DFT results

[DFT (r2SCAN)] Sc2Se3 (scandium sesquiselenide), isolated sheet: ionization energy = 6.69 eV
[MS1] orthorhombic TiNbWCo9 (space group Amm2), Al at the Co position (Al_{Co}) (next to 8 Co, 2 Nb and 2 W), 1/18 substitution: density of states within about 0.4 eV of the Fermi level = 0.595 states/eV per atom